clean Ir(111), C atom (bonded to 2 H and 2 C; one of 2 alike) of intact adsorbed (1,3-cyclohexadiene)(methylcyclopentadienyl)iridium, areal coverage of 0.98 per square nanometer by r²SCAN ΔSCF on r²SCAN+rVV10 geometries (remark: not checked against measurements; partly dissociated, with a bond stretched by over 18%; the hole is probably overscreened in this small cell; a charge-transfer final state, so the main line may lie higher) => core-level C 1s binding-energy shift (relative to C bonded to 2 H and 2 C in gaseous Ir(MeCp)(chd), after adding the adsorbate-free surface's work function) 0.57 eV
bare wurtzite ZnO(10-10), C atom (in C9H21O3Ti; bonded to 3 H and C; C-C 1.52 Å; one of 2 alike) of the adsorbed product of the step Ti(OiPr)4 → Ti(OiPr)3* + OiPr*, coverage 0.75 per nm² by r²SCAN ΔSCF on r²SCAN+rVV10 geometries (remark: not checked against measurements; the product may have lower forms) => core-level C 1s binding-energy shift (relative to C bonded to 3 H and C in gaseous Ti(OiPr)4) 0.63 eV, initial-state part of the C 1s shift (relative to C bonded to 3 H and C in gaseous Ti(OiPr)4) 1.47 eV, final-state (screening) part of the C 1s shift (relative to C bonded to 3 H and C in gaseous Ti(OiPr)4) -0.84 eV
amorphous SiO₂ surface with F at an areal density of 4.1 atoms/nm², C atom (bonded to 2 H, O and C; one of 3 alike) of intact adsorbed (3-aminopropyl)triethoxysilane, areal coverage of 0.69 per square nanometer by PBEsol ΔSCF on r²SCAN+rVV10 geometries (remark: not checked against measurements; one small patch, and a learned potential made the glass; the surface is metastable, as it has a lower form) => core-level C 1s binding-energy shift (relative to C bonded to 2 H, O and C in gaseous APTES) 0.56 eV
bare Ru(0001), C atom (bonded to H, 2 C and Ni; one of 4 alike) of intact adsorbed NiCp2, coverage 0.99 per nm² by PBEsol ΔSCF on r²SCAN+rVV10 geometries (remark: not checked against measurements; partly dissociated, with a bond stretched by over 18%) => work-function-corrected C 1s binding energy shift vs. C with 4 bonded H neighbours in CH₄ vapour (Φ of the adsorbate-free surface added) -1.37 eV
hydroxylated (1̄11) face of monoclinic-phase HfO₂ bearing 2.3 terminal and 2.3 bridging OH groups per square nanometer, C atom (bonded to 3 H and C; one of 4 alike) of intact adsorbed SiH2(NEt2)2, areal coverage of 0.57 per square nanometer by r²SCAN ΔSCF on r²SCAN+rVV10 geometries (remark: not checked against measurements) => shift in C 1s core-electron binding energy from that of C bonded to 3 H and C in gas-phase SiH2(NEt2)2 -0.72 eV, initial-state part of the C 1s shift (relative to C bonded to 3 H and C in gaseous SiH2(NEt2)2) 0.32 eV, final-state (screening) part of the C 1s shift (relative to C bonded to 3 H and C in gaseous SiH2(NEt2)2) -1.04 eV
Si₃N₄(0001) (β phase, OH: 6.0 nm⁻², NH: 6.0 nm⁻²), C atom (in C12H33N4Zr; bonded to 3 H and N; C-N 1.45 Å) of reacted Zr(NEtMe)4 (turned into C12H33N4Zr (with H from the slab, on O)), areal coverage of 0.67 per square nanometer by HSE06 ΔSCF on r²SCAN+rVV10 geometries (remark: not checked against measurements; the surface is metastable, as it has a lower form; other products may be lower) => ΔBE C 1s vs. isolated Zr(NEtMe)4 molecule (C bonded to 3 H and N, 4-atom average) -0.27 eV
4H-SiC (P63mc), Mg on Si's site next to a vacancy of C, 4H polytype, charge -2, on the C site with 4 Si at 1.88 to 1.90 Å and the Si site with 4 C at 1.88 to 1.89 Å, atom: C with 3 Si at 1.81 to 1.82 Å and 1 Mg at 2.10 Å, 2.1 Å from the defect by r²SCAN ΔSCF (remark: such values missed their lab check) => C 1s binding energy shift with respect to the corresponding site in the pristine bulk -1.95 eV, ΔE_B(C 1s) relative to the perfect-crystal C site average -1.98 eV, initial-state contribution to the C 1s core-level shift relative to the same site in the perfect crystal -1.90 eV, final-state contribution to the C 1s core-level shift relative to the same site in the perfect crystal -0.05 eV
clean (010)-oriented NiSi surface (Pnma convention, b shorter than a and c), C atom (bonded to O and Co, and to Ni of the surface; one of 2 alike) of intact adsorbed dicobalt hexacarbonyl tert-butylacetylene, areal coverage of 0.44 per square nanometer by PBEsol ΔSCF on r²SCAN+rVV10 geometries (remark: not checked against measurements; the thin slab distorts; the surface is metastable, as it has a lower form; partly dissociated, with a bond stretched by over 18%; a bond of the surface opens) => core-level C 1s binding-energy shift (relative to C bonded to O and Co in gaseous CCTBA, a mean over 6 such atoms, after adding the adsorbate-free surface's work function) -2.71 eV
bare β-Ga2O3(010), C atom (bonded to 3 H and Si; one of 3 alike) of intact adsorbed SiMe3(NMe2), coverage 0.73 per nm² by PBEsol ΔSCF on r²SCAN+rVV10 geometries (remark: not checked against measurements; the surface is metastable, as it has a lower form) => C 1s core-level shift relative to C bonded to 3 H and one Si in gas-phase SiMe3(NMe2) 0.36 eV
clean Co(0001), C atom (in C5MoO5; bonded to O and Mo, and to 3 Co of the surface) of the adsorbed product of the step Mo(CO)6 → Mo(CO)5* + CO*, areal coverage of 1.19 per square nanometer by PBEsol ΔSCF on r²SCAN+rVV10 geometries (remark: not checked against measurements; the product may have lower forms) => C 1s core-level shift (work function of the adsorbate-free surface added) with respect to C bound to O and Mo in gaseous molybdenum hexacarbonyl -2.88 eV
bare C54-phase TiSi₂(001), C atom (in C4H10N; bonded to 3 H and C, and to Ti of the surface) of reacted Ta(NtBu)(NEt2)3 (split into C12H29N3Ta (on Si and Ti) and C4H10N (on Si and Ti)), areal coverage of 0.64 per square nanometer by PBEsol ΔSCF on r²SCAN+rVV10 geometries (remark: not checked against measurements; the thin slab distorts; the surface is metastable, as it has a lower form; other products may be lower) => core-level C 1s binding-energy shift (relative to C bonded to 3 H and C in gaseous Ta(NtBu)(NEt2)3, a mean over 6 such atoms, after adding the adsorbate-free surface's work function) -0.97 eV
α-Al₂O₃(0001) after hydroxylation, with 5.1 OH/nm² in terminal and 5.1 OH/nm² in bridging positions, C atom (bonded to 3 H and C; 1.8 Å above the adsorbate-free surface's top heavy atom) of intact adsorbed acetylacetone (enol), areal coverage of 0.73 per square nanometer by PBEsol ΔSCF on r²SCAN+rVV10 geometries (remark: not checked against measurements; a bond of the surface opens) => C 1s XPS chemical shift vs. C bonded to 3 H and one C (1.50 Å bond to its heavy neighbor) in gaseous acetylacetone 0.33 eV